According to HSE06 on r2SCAN geometries, an O atom (bonded to 1 In, 1 Ga and 1 Zn; 2.66 Å from the defect) at an O vacancy holding two H (charge +2; as one H on metal and a hydroxyl; the missing O was bonded to 2 Ga and 1 Zn; nearest metals Ga at 1.8 Å, Ga at 1.9 Å, Zn at 2.1 Å, Ga at 2.5 Å and Ga at 3.7 Å) in amorphous 2:1:1 indium-gallium-zinc oxide (remark: such values missed their lab check; a learned potential made the glass) has a NQCC C_Q for ¹⁷O of 5.74 MHz.